| crystal | system | theory | remark | C 1s core-level shift (CLS) referenced to C coordinated by 3 H and Al in the free AlMe3 molecule [eV] | initial-state component of the C 1s chemical shift with respect to C with one Al and 3 H neighbours in trimethylaluminium vapour [eV] | final-state (screening) part of the C 1s shift (relative to C bonded to 3 H and Al in gaseous AlMe3) [eV] |
|---|---|---|---|---|---|---|
| α-cristobalite SiO2(101) with 4.9 single silanols per nm² | C atom (in CH4AlO; bonded to 3 H and Al) of the adsorbed product of the step O-AlMe2* + H2O → O-AlMe(OH)* + CH4 (earlier: AlMe3 monomer binds at O-H and loses Me as CH4), coverage 0.61 per nm² | r2SCAN ΔSCF on r2SCAN+rVV10 geometries | not checked against measurements; the product may have lower forms | -0.34 | 0.13 | -0.47 |